Simulation summary

crystal, symmetry, functional, result
MnPtSe3S, Pm, r²SCAN+rVV10, shear modulus (Hill average) 23.10 GPa; Young's modulus (Hill average) 57.67 GPa; largest spin moment on one atom 3.354 μB; energy of mixing from MnPtSe4 and MnPtS4 in the P2/m structure 7.032 meV/atom; Poisson's ratio (Hill average) 0.248
AsCdPbSb, Cm, PET-OMat-S (machine-learned potential), shear modulus (Hill average) 10.73 GPa; Young's modulus (Hill average) 29.10 GPa; Poisson's ratio (Hill average) 0.356; longitudinal speed of sound in a polycrystal 2.767 km/s; transverse speed of sound in a polycrystal 1.310 km/s; elastic Debye temperature 135.1 K
Be4FeSi, F-43m, PET-OMat-S (machine-learned potential), shear modulus (Hill average) 164.2 GPa; Young's modulus (Hill average) 371.0 GPa; elastic constant C11 421.2 GPa; elastic constant C12 39.74 GPa; elastic constant C44 148.6 GPa; Poisson's ratio (Hill average) 0.130
In3PtSn2Y3, P-62m, MACE-MPA-0 (machine-learned potential), shear modulus (Hill average) 26.80 GPa; Young's modulus (Hill average) 71.10 GPa; elastic constant C11 98.40 GPa; elastic constant C12 61.49 GPa; elastic constant C13 47.96 GPa; elastic constant C33 103.4 GPa
BeHg4MgS6, Cm, DFT-PBEsol, shear modulus (Hill average) 20.17 GPa; Young's modulus (Hill average) 54.71 GPa; highest zone-centre vibration of the computed cell 512.9 cm⁻¹; energy of mixing from MgHg2S3 and BeHg2S3 in the Cmc21 structure 7.917 meV/atom; Poisson's ratio (Hill average) 0.356; longitudinal speed of sound in a polycrystal 3.783 km/s
CoScSi2Zr, C2/m, MACE-MPA-0 (machine-learned potential), shear modulus (Hill average) 80.62 GPa; Young's modulus (Hill average) 202.0 GPa; Poisson's ratio (Hill average) 0.253; longitudinal speed of sound in a polycrystal 6.814 km/s; transverse speed of sound in a polycrystal 3.918 km/s; elastic Debye temperature 515.3 K
BiBr6HgRb, P312, MACE-MPA-0+D3(BJ) (machine-learned potential), shear modulus (Hill average) 4.15 GPa; Young's modulus (Hill average) 11.33 GPa; elastic constant C11 26.89 GPa; elastic constant C12 17.88 GPa; elastic constant C13 9.18 GPa; elastic constant C33 13.84 GPa
CN3VW3, P3m1, PET-MAD-S 1.6 (machine-learned potential), shear modulus (Hill average) 162.0 GPa; Young's modulus (Hill average) 414.8 GPa; elastic constant C11 526.6 GPa; elastic constant C12 180.4 GPa; elastic constant C13 188.6 GPa; elastic constant C33 681.1 GPa
Pb5SSe4, I4/m, PET-OMat-S (machine-learned potential), shear modulus (Hill average) 23.11 GPa; Young's modulus (Hill average) 59.25 GPa; elastic constant C11 97.47 GPa; elastic constant C12 25.55 GPa; elastic constant C13 12.87 GPa; elastic constant C33 110.2 GPa
CoLa2O12Sr2Te2, R-3, DFT-PBEsol, shear modulus (Hill average) 47.81 GPa; Young's modulus (Hill average) 125.2 GPa; elastic constant C11 191.8 GPa; elastic constant C12 109.3 GPa; elastic constant C13 59.93 GPa; elastic constant C33 159.1 GPa
As4Fe3Mn8Ni, P-43m, PET-OMat-S (machine-learned potential), shear modulus (Hill average) 53.78 GPa; Young's modulus (Hill average) 145.8 GPa; highest zone-centre vibration of the computed cell 281.0 cm⁻¹; energy of mixing from Mn2FeAs and Mn2NiAs in the F-43m structure -1.100 meV/atom; Poisson's ratio (Hill average) 0.355; longitudinal speed of sound in a polycrystal 5.332 km/s
In2PSb, I-42d, DFT-PBEsol, shear modulus (Hill average) 25.52 GPa; Young's modulus (Hill average) 65.97 GPa; elastic constant C11 75.91 GPa; elastic constant C12 41.31 GPa; elastic constant C13 41.97 GPa; elastic constant C33 74.41 GPa
CuMoTi2, P4/mmm, PET-MAD-S 1.6 (machine-learned potential), shear modulus (Hill average) 58.09 GPa; Young's modulus (Hill average) 152.8 GPa; elastic constant C11 219.2 GPa; elastic constant C12 121.4 GPa; elastic constant C13 85.54 GPa; elastic constant C33 218.0 GPa
Ir2RhY3Zn3, P-62m, PET-OMAD-S (machine-learned potential), shear modulus (Hill average) 41.46 GPa; Young's modulus (Hill average) 111.0 GPa; elastic constant C11 161.2 GPa; elastic constant C12 79.18 GPa; elastic constant C13 99.50 GPa; elastic constant C33 155.8 GPa
LaNiAl4Ge2, R-3m, PET-OMat-S (machine-learned potential), shear modulus (Hill average) 43.73 GPa; Young's modulus (Hill average) 110.5 GPa; elastic constant C11 139.5 GPa; elastic constant C12 44.41 GPa; elastic constant C13 51.26 GPa; elastic constant C33 128.7 GPa
AgSr5Zn4, P4/mmm, PET-OMAD-S (machine-learned potential), shear modulus (Hill average) 20.01 GPa; Young's modulus (Hill average) 48.90 GPa; elastic constant C11 52.00 GPa; elastic constant C12 17.82 GPa; elastic constant C13 18.20 GPa; elastic constant C33 51.36 GPa
Pd7Te, Fm-3m, SevenNet-l3i5 (machine-learned potential), shear modulus (Hill average) 32.15 GPa; Young's modulus (Hill average) 90.11 GPa; elastic constant C11 173.9 GPa; elastic constant C12 141.4 GPa; elastic constant C44 50.62 GPa; Poisson's ratio (Hill average) 0.401
Au3Cu7, C2/m, PET-OMat-S (machine-learned potential), shear modulus (Hill average) 36.73 GPa; Young's modulus (Hill average) 101.3 GPa; Poisson's ratio (Hill average) 0.380; longitudinal speed of sound in a polycrystal 3.886 km/s; transverse speed of sound in a polycrystal 1.712 km/s; elastic Debye temperature 240.3 K
Ta2Nb, I4/mmm, MACE-MPA-0 (machine-learned potential), shear modulus (Hill average) 27.14 GPa; Young's modulus (Hill average) 77.60 GPa; elastic constant C11 237.1 GPa; elastic constant C12 159.8 GPa; elastic constant C13 158.4 GPa; elastic constant C33 232.6 GPa
Br2Cs2F4Pt, I4/mmm, PET-MAD-S 1.6+D3(BJ) (machine-learned potential), shear modulus (Hill average) 8.53 GPa; Young's modulus (Hill average) 22.24 GPa; elastic constant C11 45.87 GPa; elastic constant C12 8.58 GPa; elastic constant C13 4.04 GPa; elastic constant C33 44.97 GPa
CsSe2Ti, C2/c, hybrid DFT (HSE06), shear modulus (Hill average) 6.55 GPa; Young's modulus (Hill average) 16.88 GPa; largest spin moment on one atom 0.883 μB; Poisson's ratio (Hill average) 0.289; longitudinal speed of sound in a polycrystal 2.396 km/s; transverse speed of sound in a polycrystal 1.306 km/s
Sc4Pd2NiZn, R-3m, PET-OMat-S (machine-learned potential), shear modulus (Hill average) 31.75 GPa; Young's modulus (Hill average) 85.91 GPa; elastic constant C11 147.0 GPa; elastic constant C12 77.72 GPa; elastic constant C13 67.21 GPa; elastic constant C33 157.7 GPa
Cu2ZnIn2Se4S, Cm, DFT-PBEsol, shear modulus (Hill average) 24.36 GPa; Young's modulus (Hill average) 64.98 GPa; highest zone-centre vibration of the computed cell 302.9 cm⁻¹; energy of mixing from Cu2ZnIn2Se5 and Cu2ZnIn2S5 in the Cm structure 2.261 meV/atom; Poisson's ratio (Hill average) 0.334; longitudinal speed of sound in a polycrystal 4.195 km/s
Au2GaLa2, P4/mbm, PET-MAD-S 1.6 (machine-learned potential), shear modulus (Hill average) 16.39 GPa; Young's modulus (Hill average) 45.50 GPa; elastic constant C11 72.70 GPa; elastic constant C12 64.33 GPa; elastic constant C13 59.96 GPa; elastic constant C33 100.8 GPa